Simulation summary

HSE06 on r2SCAN geometries gives an O atom (bonded to 3 Ga; 2.63 Å from the defect) at interstitial H (charge -1; as H on metal; nearest metals Ga at 1.6 Å, Ga at 2.2 Å, Ga at 2.5 Å, Ga at 2.6 Å and Ga at 3.2 Å) in am-Ga₂O₃ (remark: such values missed their lab check; a learned potential made the glass; usually not the lowest form at this charge; includes a lasting rearrangement of the glass) a quadrupole coupling C_Q of ¹⁷O of 5.48 MHz.

HSE06 on r2SCAN geometries gives an O atom (bonded to 3 Ga; 2.89 Å from the defect) at interstitial H (charge -1; as a hydroxyl; nearest metals Ga at 2.5 Å, Ga at 2.5 Å, Ga at 2.7 Å, Ga at 3.0 Å and Ga at 3.1 Å) in a-InGaO (In:Ga = 1:5) (remark: such values missed their lab check; a learned potential made the glass; metals trap two of the electrons, and in HSE06 such forms are almost never as stable as charge +1; includes a lasting rearrangement of the glass) a quadrupole coupling C_Q of ¹⁷O of 6.78 MHz.

r2SCAN with semicore states gives an O atom (bonded to 4 In at 2.11 to 2.44 Å) in amorphous In2O3 (defect-free, quenched sample 4) (remark: such values missed their lab check; a learned potential made the glass) a quadrupole coupling C_Q of ¹⁷O of -2.85 MHz.

HSE06 on r2SCAN geometries gives an O atom (bonded to 1 In and 3 Zn; 3.33 Å from the defect) at an O vacancy holding two H (charge +2; as one H on metal and a hydroxyl; the missing O was bonded to 2 In and 2 Zn; nearest metals Zn at 1.9 Å, In at 2.0 Å, In at 2.3 Å, Zn at 3.0 Å and Zn at 3.5 Å) in a-InZnO (In:Zn = 1:2) (remark: such values missed their lab check; a learned potential made the glass) a quadrupole coupling C_Q of ¹⁷O of 1.89 MHz.